Calculated properties

the reactant complex of the gas-phase ligand exchange SnH3(CH3) + BH3 → SnH4 + BH2CH3, singlet
functional: ωB97X-D3(BJ)
Sn-C bond length (bond that breaks during the reaction): 2.11 Å
Sn-C Mayer bond order (bond broken by the reaction): 1.09
B-H bond length (bond that breaks during the reaction): 1.30 Å
B-H Mayer bond order (bond broken by the reaction): 0.54
d(Sn–H) for the bond formed by the reaction: 1.90 Å
Mayer bond order of the new Sn–H bond made by the reaction: 0.39

Sn(CH$_{3}$)$_{4}$ + GeH$_{2}$ → Sn(GeH$_{2}$CH$_{3}$)(CH$_{3}$)$_{3}$ (insertion, gas phase)
functional: ωB97X-D3(BJ)
Sn–C bond distance (reacting bond, first reactant): 2.14 Å
first-reactant Mayer bond order for the Sn–C bond that undergoes reaction: 1.02
first reactant's Hirshfeld charge on tin: 0.52 e